Computed values

1. NH2-functionalized α-cristobalite SiO2(101) (4.9 groups/nm²), C atom (in C4H10AlO; bonded to H, O and 2 C) of the adsorbed product of the step N-H* + AlMe2(OiPr) → N-AlMe(OiPr)* + CH4, coverage 0.61 per nm²: r²SCAN ΔSCF on r²SCAN+rVV10 geometries (remark: its lab check passed, but had no case like this; one of several forms of this termination; the surface is metastable, as it has a lower form; the product may have lower forms) C 1s core ionization energy (relative to the vacuum level of the surface with no adsorbate, calibrated using one experimental peak) 290.40 eV
2. AlN(10-10) with one OH on each surface Al atom and one H on each surface N atom, C atom (in C8H25HfN4; bonded to 3 H and N; one of 8 alike) of reacted Hf(NMe2)4 (split into C6H18HfN3 (on O) and C2H7N (with H from the slab, with no bond to the surface)), coverage 1.08 per nm²: r²SCAN ΔSCF on r²SCAN+rVV10 geometries (remark: its lab check passed, but had no case like this; the surface is metastable, as it has a lower form; other products may be lower) C 1s core ionization energy (relative to the vacuum level of the surface with no adsorbate, calibrated using one experimental peak) 289.89 eV
3. β-Si3N4(0001) surface with 6.0 NH2 and 6.0 NH groups per nm², C atom (in C4H12N2Si; bonded to 2 H and N) of the adsorbed product of the step N-SiH(NMe2)2* + H → N-SiH(NMe2)(NMeCH2)* + H2 (earlier: SiH(NMe2)3 binds at N-H and loses NMe2 as HNMe2), coverage 0.67 per nm²: PBEsol ΔSCF on r²SCAN+rVV10 geometries (remark: its lab check passed, but had no case like this; the product may have lower forms; less sure, as electrons probably drifted into a level that the hole pulls down; about the mean of a spin-split line) C 1s core ionization energy (relative to the vacuum level of the surface with no adsorbate, calibrated using one experimental peak) 288.67 eV
4. (110) surface of molybdenum with a 2×1 superstructure of oxygen in threefold hollows at half-monolayer coverage, C atom (in C4H9O; bonded to 3 H and C; one of 3 alike) of reacted Hf(OtBu)4 (split into C12H27HfO3 (on O) and C4H9O (on Mo)), coverage 0.55 per nm²: PBEsol ΔSCF on r²SCAN+rVV10 geometries (remark: its lab check passed, but had no case like this; other products may be lower) C 1s core-level binding energy (CLBE, Fermi-level reference, aligned to one measured peak) 284.25 eV
5. bare β-Ga2O3(010), C atom (in C4H10Al; bonded to 2 H, C and Al) of reacted AlEt3 (split into C4H10Al (on Ga and O) and C2H5 (on Ga)), coverage 0.73 per nm²: PBEsol ΔSCF on r²SCAN+rVV10 geometries (remark: its lab check passed, but had no case like this; the surface is metastable, as it has a lower form; other products may be lower) C 1s core ionization energy (relative to the vacuum level of the surface with no adsorbate, calibrated using one experimental peak) 289.56 eV
6. clean Ge(100)-p(2×2) with buckled dimers, C atom (in C8H13Pt; bonded to 3 H and Pt; one of 2 alike) of reacted Pt(MeCp)Me3 (split into C8H13Pt (on Ge) and CH3 (on Ge)), coverage 0.78 per nm²: HSE06 ΔSCF on r²SCAN+rVV10 geometries (remark: its lab check passed, but had no case like this; other products may be lower) C 1s core ionization energy (relative to the vacuum level of the surface with no adsorbate, calibrated using one experimental peak) 288.66 eV
7. bare (101) surface of anatase TiO2, C atom (bonded to 3 H and C; one of 2 alike) of intact adsorbed acetone, coverage 0.86 per nm²: r²SCAN ΔSCF on r²SCAN+rVV10 geometries C 1s core ionization energy (relative to the vacuum level of the surface with no adsorbate, calibrated using one experimental peak) 291.10 eV
8. uncovered (110) face of tungsten, C atom (bonded to 2 C and N, and to W of the surface; C-C 1.42 to 1.46 Å, C-N 1.44 Å, C-surface W 2.43 Å) of intact adsorbed benzotriazole, coverage 0.88 per nm²: PBEsol ΔSCF on r²SCAN+rVV10 geometries (remark: its lab check passed, but had no case like this) C 1s core-level binding energy (CLBE, Fermi-level reference, aligned to one measured peak) 285.92 eV
9. uncovered (111) face of rhodium, C atom (bonded to H and 2 C, and to Rh of the surface; one of 4 alike) of intact adsorbed RuCp2, coverage 1.01 per nm²: r²SCAN ΔSCF on r²SCAN+rVV10 geometries (remark: its lab check passed, but had no case like this; partly dissociated, with a bond stretched by over 18%; at best metastable, as a reacted form is lower) C 1s core-level binding energy (CLBE, Fermi-level reference, aligned to one measured peak) 283.68 eV
10. uncovered (0001) face of ruthenium, C atom (in C14H18Ru; bonded to H, 2 C and Ru; one of 4 alike) of reacted Ru(EtCp)2 (rearranged), coverage 0.99 per nm²: RPBE ΔSCF on r²SCAN+rVV10 geometries (remark: its lab check passed, but had no case like this; other products may be lower) C 1s core-level binding energy (CLBE, Fermi-level reference, aligned to one measured peak) 284.46 eV
11. uncovered (110) face of tantalum, C atom (in CH2O; bonded to 2 H and O, and to 2 Ta of the surface) of the adsorbed product of the step OMe* → H2C=O* + H* (earlier: OMe is adsorbed alone), coverage 0.81 per nm²: r²SCAN ΔSCF on r²SCAN+rVV10 geometries (remark: the product may have lower forms) C 1s core-level binding energy (CLBE, Fermi-level reference, aligned to one measured peak) 285.24 eV
12. clean amorphous Al2O3, C atom (bonded to 3 H, and to Al of the surface) of intact adsorbed GaMe3, coverage 0.90 per nm²: HSE06 ΔSCF on r²SCAN+rVV10 geometries (remark: its lab check passed, but had no case like this; one small patch, and a learned potential made the glass; partly dissociated, with a bond stretched by over 18%; at best metastable, as a reacted form is lower) C 1s core ionization energy (relative to the vacuum level of the surface with no adsorbate, calibrated using one experimental peak) 289.75 eV
13. bare Si(111), with adatoms and rest atoms (2×2), C atom (in C2H5S; bonded to 3 H and C) of reacted EtSH (split into C2H5S (on Si) and H (on Si)), coverage 0.65 per nm²: PBEsol ΔSCF on r²SCAN+rVV10 geometries (remark: its lab check passed, but had no case like this; the real surface's full reconstruction is left out; other products may be lower) C 1s core ionization energy (relative to the vacuum level of the surface with no adsorbate, calibrated using one experimental peak) 289.45 eV
14. hydroxylated rutile SnO2(110), 4.7 OH_t and 4.7 OH_b per nm², C atom (in CH3In; bonded to 3 H and In) of the adsorbed product of the step O-H* + O-InMe2* → (O)2InMe* + CH4 (earlier: InMe3 binds at O-H and loses Me as CH4), coverage 0.78 per nm²: HSE06 ΔSCF on r²SCAN+rVV10 geometries (remark: its lab check passed, but had no case like this; the product may have lower forms) C 1s core ionization energy (relative to the vacuum level of the surface with no adsorbate, calibrated using one experimental peak) 289.38 eV
15. hydroxylated monoclinic ZrO2(-111), with 4.5 bridging OH per nm², C atom (bonded to H, N and 2 C; C-N 1.48 Å, C-C 1.53 to 1.54 Å) of intact adsorbed SiH3(NiPr2), coverage 0.75 per nm²: r²SCAN ΔSCF on r²SCAN+rVV10 geometries (remark: its lab check passed, but had no case like this; a bond of the surface opens) C 1s core ionization energy (relative to the vacuum level of the surface with no adsorbate, calibrated using one experimental peak) 289.89 eV
16. bare InAs(110), C atom (in C2H5Zn; bonded to 3 H and C) of the adsorbed product of the step ZnEt2 → ZnEt* + Et*, coverage 0.64 per nm²: r²SCAN ΔSCF on r²SCAN+rVV10 geometries (remark: its lab check passed, but had no case like this; the product may have lower forms) C 1s core ionization energy (relative to the vacuum level of the surface with no adsorbate, calibrated using one experimental peak) 289.59 eV
17. hydroxylated ZnO(10-10) surface of wurtzite with 3.0 terminal OH, 3.0 bridging OH and 3.0 H2O molecules per nm², C atom (in C2H5S; bonded to 3 H and C) of reacted EtSH (split into C2H5S (on Zn) and H2O (with OH from the slab, with no bond to the surface)), coverage 0.75 per nm²: r²SCAN ΔSCF on r²SCAN+rVV10 geometries (remark: its lab check passed, but had no case like this; other products may be lower) C 1s core ionization energy (relative to the vacuum level of the surface with no adsorbate, calibrated using one experimental peak) 289.26 eV
18. aminated m-HfO2(001) with 3.8 bridging NH2/nm² and 3.8 bridging OH/nm², C atom (bonded to 3 H and O) of intact adsorbed MeOH, coverage 0.95 per nm²: PBEsol ΔSCF on r²SCAN+rVV10 geometries (remark: its lab check passed, but had no case like this; the surface is metastable, as it has a lower form) C 1s core ionization energy (relative to the vacuum level of the surface with no adsorbate, calibrated using one experimental peak) 291.68 eV
19. La2O3(0001) (hexagonal, hydroxylated, 10.0 OH/nm²), C atom (in C4H13N2OZr; bonded to 3 H and N; one of 4 alike) of the adsorbed product of the step O-Zr(NMe2)3* + H2O → O-Zr(NMe2)2(OH)* + HNMe2 (earlier: Zr(NMe2)4 binds at O-H and loses NMe2 as HNMe2), coverage 0.83 per nm²: r²SCAN ΔSCF on r²SCAN+rVV10 geometries (remark: its lab check passed, but had no case like this; one of several forms of this termination; the surface is metastable, as it has a lower form; the product may have lower forms; a little less sure, as it converged slowly) C 1s core ionization energy (relative to the vacuum level of the surface with no adsorbate, calibrated using one experimental peak) 289.17 eV
20. bare bixbyite In2O3(111), C atom (bonded to H and 2 C) of intact adsorbed acetylacetone (enol), coverage 0.56 per nm²: HSE06 ΔSCF on r²SCAN+rVV10 geometries (remark: at best metastable, as a reacted form is lower) C 1s core ionization energy (relative to the vacuum level of the surface with no adsorbate, calibrated using one experimental peak) 288.70 eV
21. uncovered (111) face of copper, C atom (in C2H6In; bonded to 3 H and In; one of 2 alike) of the adsorbed product of the step InMe3 → InMe2* + Me*, coverage 1.14 per nm²: RPBE ΔSCF on r²SCAN+rVV10 geometries (remark: its lab check passed, but had no case like this; the product may have lower forms) C 1s core-level binding energy (CLBE, Fermi-level reference, aligned to one measured peak) 283.15 eV
22. GaN(10-10), with one OH on each top Ga and one H on each top N, C atom (in C8H25HfN4; bonded to 3 H and N; one of 8 alike) of reacted Hf(NMe2)4 (split into C6H18HfN3 (on O) and C2H7N (with H from the slab, with no bond to the surface)), coverage 1.01 per nm²: HSE06 ΔSCF on r²SCAN+rVV10 geometries (remark: its lab check passed, but had no case like this; other products may be lower) C 1s core ionization energy (relative to the vacuum level of the surface with no adsorbate, calibrated using one experimental peak) 289.98 eV
23. bare (110) face of GaAs, C atom (bonded to 3 F and C; C-F 1.33 to 1.36 Å, C-C 1.53 Å) of intact adsorbed hexafluoroacetylacetone (enol), coverage 0.74 per nm²: PBEsol ΔSCF on r²SCAN+rVV10 geometries (remark: its lab check passed, but had no case like this; less sure, as electrons probably drifted into a level that the hole pulls down) C 1s core ionization energy (relative to the vacuum level of the surface with no adsorbate, calibrated using one experimental peak) 296.52 eV
24. Si0.5Ge0.5(100)-(2×1) with the dangling bond of every dimer atom saturated by one H, C atom (in C2H5Zn; bonded to 2 H, C and Zn) of the adsorbed product of the step Si-H* + ZnEt2 → Si-ZnEt* + C2H6, coverage 0.82 per nm²: PBEsol ΔSCF on r²SCAN+rVV10 geometries (remark: its lab check passed, but had no case like this; one random arrangement of the alloy; the product may have lower forms) C 1s core ionization energy (relative to the vacuum level of the surface with no adsorbate, calibrated using one experimental peak) 288.50 eV
25. bare 4H-SiC(11-20), C atom (bonded to H, N and C, and to C of the surface; one of 2 alike) of intact adsorbed pyridine, coverage 0.93 per nm²: HSE06 ΔSCF on r²SCAN+rVV10 geometries C 1s core ionization energy (relative to the vacuum level of the surface with no adsorbate, calibrated using one experimental peak) 291.07 eV, C 1s relative binding energy (substrate line set to zero) 3.17 eV
26. structurally distorted (100)-oriented cubic TaN with a bare surface, C atom (in CH3O; bonded to 3 H and O) of reacted SiMe3(OMe) (split into C3H9Si (on N) and CH3O (on Ta)), coverage 0.65 per nm²: r²SCAN ΔSCF on r²SCAN+rVV10 geometries (remark: its lab check passed, but had no case like this; the thin slab distorts; the surface is metastable, as it has a lower form; the slab is probably too thin, so it may be 0.4 eV off; other products may be lower) C 1s core-level binding energy (CLBE, Fermi-level reference, aligned to one measured peak) 286.78 eV
27. diamond(100)-2×1, clean, symmetric-dimer model, surface C atom (bonded to 3 C, and to O of the adsorbate; 0.1 Å above the adsorbate-free surface's top heavy atom) beside intact adsorbed acetic acid, coverage 0.99 per nm²: r²SCAN ΔSCF on r²SCAN+rVV10 geometries (remark: a lower magnetic state wasn't used; at best metastable, as a reacted form is lower) C 1s core ionization energy (relative to the vacuum level of the surface with no adsorbate, calibrated using one experimental peak) 291.55 eV, C 1s relative binding energy (substrate line set to zero) 0.60 eV, initial-state contribution to the substrate-referenced carbon 1s binding-energy shift 0.52 eV, screening component of the substrate-referenced carbon 1s binding-energy shift 0.08 eV
28. bare Al(111), C atom (in C3H9Si; bonded to 3 H and Si; one of 3 alike) of the adsorbed product of the step SiHMe3 → SiMe3* + H*, coverage 0.91 per nm²: RPBE ΔSCF on r²SCAN+rVV10 geometries (remark: its lab check passed, but had no case like this; the product may have lower forms) C 1s core-level binding energy (CLBE, Fermi-level reference, aligned to one measured peak) 284.02 eV
29. (2×2)-O_fcc/Ir(111) at θ_O = 0.25, C atom (bonded to 3 H and C) of intact adsorbed HNEtMe, coverage 0.98 per nm²: RPBE ΔSCF on r²SCAN+rVV10 geometries (remark: its lab check passed, but had no case like this; the hole is probably overscreened in this small cell) C 1s core-level binding energy (CLBE, Fermi-level reference, aligned to one measured peak) 285.19 eV